DFT results

| formula | space group | method | remark | formation energy from the elements [eV per atom] |
|---|---|---|---|---|
| Au5Sn4 | I4/m | OFR2 | doubtful: it includes the strain energy of another functional's geometry | -0.03 |